Sb₅Se₈ (F4̄3m, cubic) / DFT-r2SCAN / rigidity modulus: 4 GPa / modulus of elasticity: 11 GPa
Te₄Ti (P4/mcc, tetragonal) / DFT-r2SCAN / rigidity modulus: 22 GPa / modulus of elasticity: 54 GPa